Computed values

hybrid DFT (HSE06) run on La4PdPSeS (P2/m) finished: calculated bandgap energy = 0.00 eV
PET-OMAD-S (machine-learned potential) run on SrTl2P2 (C2/m) finished: volume per atom = 27.2 A^3/atom